According to DFT-r2SCAN, orthorhombic Cr3S6Ti (Cmc21, No. 36) has a total magnetic moment per atom of 0.0 μB per atom.

According to DFT-r2SCAN, rhombohedral Ba2MoO6Ta (R-3m, No. 166) has a total magnetic moment per atom of 0.0 μB per atom.

At the DFT-PBE level, the (001) face of tetragonal CuNaSe (P4/nmm, No. 129) shows an ionization potential (IP) of 2.5 eV.

According to DFT-r2SCAN, EuAl2H8 (P-1) has a largest site-resolved magnetic moment of 6.72 μB, a magnetisation μ0M of 0.77 T and an energy by which FM order is favored over the best competing order of 2 meV per magnetic atom.

According to DFT-r2SCAN, cubic Al2EuLaO6 (Fm-3m, No. 225) has a formation energy from the elements of -3.4 eV per atom.

According to DFT-r2SCAN, monoclinic AgIrO8P2 (C2/m, No. 12) has a calculated density of 5.41 g/cm^3, a decomposition energy (negative if stable) of 24 meV per atom, an atomization energy per atom of 4.86 eV per atom and a DOS at the Fermi level of 0.23 per eV per atom.

At the r2SCAN+rVV10 level, CuSc2Se4 (Fd-3m) shows a formation energy from the elements of -1.4 eV per atom.

At the DFT-r2SCAN level, monoclinic Ni7O11Ti2 (C2/m, No. 12) shows a calculated density of 5.80 g/cm^3, a decomposition energy (negative if stable) of 46 meV per atom and an atomization energy per atom of 5.44 eV per atom.

According to DFT-r2SCAN, Ti2CSb (P63/mmc) has a total magnetic moment per atom of 0.0 μB per atom.

At the r2SCAN+rVV10 level, ZnGaAsTe (Pmn21) shows a decomposition energy (negative if stable) of 52 meV per atom and an atomization energy per atom of 3.01 eV per atom.

According to DFT-r2SCAN, cubic LuNbO6Ra2 (Fm-3m, No. 225) has a calculated density of 8.92 g/cm^3, a decomposition energy (negative if stable) of -83 meV per atom and an atomization energy per atom of 6.41 eV per atom.

At the DFT-r2SCAN level, Sr3RuN3 (P63/m) shows a formation energy from the elements of -0.7 eV per atom.

According to PBE0, tetragonal potassium tetrafluoroiodate(III) (P4/mbm, No. 127) has a formation energy from the elements of -1.9 eV per atom.

At the r2SCAN+rVV10 level, monoclinic KLaP2Se6 (P21, No. 4) shows a formation energy from the elements of -1.0 eV per atom.

At the DFT-HSE06 level, RbHgInF6 (Pmmm) shows a calculated band gap of 3.7 eV.

At the DFT-r2SCAN level, CsMn4AsSe3 (Amm2) shows a calculated minimum direct band gap of 1.44 eV.